Simulation summary

Calculations on a thin film exposing the (010) face of CNb2 (thickness ≈ 8 Å, Zr substituted for the outermost Nb) with rev-vdW-DF2 yield a work function of 3.2 eV.
With r2SCAN, we obtain for a (11-20)-oriented surface of AlAuNb (P6_3/mmc, no. 194) (8.8 Å thin film) a theoretical band-gap energy of 0.0 eV.